When an O atom (bonded to 1 In, 1 Ga and 1 Zn; 3.48 Å from the defect) at interstitial H (charge +1; as a hydroxyl; nearest metals Zn at 2.3 Å, In at 2.5 Å, In at 2.6 Å, Ga at 2.8 Å and Zn at 3.0 Å) in amorphous InGaZnO4 is calculated with LAK on r2SCAN geometries (remark: such values missed their lab check; a learned potential made the glass), the quadrupole coupling C_Q of ¹⁷O is 5.07 MHz.